Simulation summary

## GaAlP2 (P3m1)
PET-MAD-S 1.6 (machine-learned potential) results
remark: without LO-TO splitting
maximum zone-center phonon frequency (no LO-TO splitting): 450 cm-1

## Ca₃NCl₃ (#221), under an applied pressure of 2 GPa
LDA (VWN) results
calculated E_gap: 1.3 eV

## rock-salt hafnium monocarbide, +1.5% [001] uniaxial strain
r2SCAN results
remark: without LO-TO splitting
maximum zone-center phonon frequency (no LO-TO splitting): 428 cm-1

## ReMoS₄, 2D slab, uniaxial strain of +1% in the sheet plane, transverse to the shortest primitive vector
PBE+SOC results
electronic density of states near the Fermi level (within about 0.2 eV): 0.557 states/eV per atom

## γ-TiAl (P4/mmm), at 6 GPa
PBEsol results
electronic density of states near the Fermi level (within about 0.2 eV): 0.880 states/eV per atom
⟨vF⟩: 3.769 10⁵ m/s

## InY₃O (#221)
PBEsol results
bulk modulus B: 90 GPa

## Al2B4N5P (P3m1)
PBE+D3(BJ) results
volume per atom: 10 Å³ per atom

## Cd₃ZnS₄ (#8), ε = +3% along [001], all other strain components zero
PBEsol results
elastic strain energy: 5.480 meV/atom
σ_uniaxial (tensile > 0): 2.712 GPa

## tetragonal BaTiO3 (P4mm), -1.2% biaxial strain in the (001) plane
PBE results
a: 3.948 Å
lattice parameter c: 4.336 Å
mass density: 5.728 g/cc
average nearest-neighbor distance: 2.080 Å
shortest O nearest-neighbour distance: 1.807 Å
longest O bond length in the first coordination shell: 1.989 Å
experiment: unstrained BaTiO3 (perovskite, P4mm): a = 3.992 Å; unstrained BaTiO3 (tetragonal, P4mm): density 5.9988 g/cm³ (single crystal, 298 K)

## In2GaSb3 (Imm2), -4.5% uniaxial strain along [010]
r2SCAN results
volume per atom: 32 Å³ per atom

## ScRuGe2 (Fm-3m)
r2SCAN results
electronic density of states near the Fermi level (within about 0.2 eV): 0.498 states/eV per atom
⟨vF⟩: 4.628 10⁵ m/s

## Sn₄S₅Se₃ (#8), ordered Cm structure with 33% unlike-atom pairs
PET-OMAD-S (machine-learned potential) results
remark: doubtful: it includes the strain energy of another functional's geometry
formation energy from the elements: -0.4 eV atom⁻¹